DFT results

Task: estimate the HSE06@PBE result for RbNaH2O2 in Pm.
Answer: calculated energy band gap 4.23 eV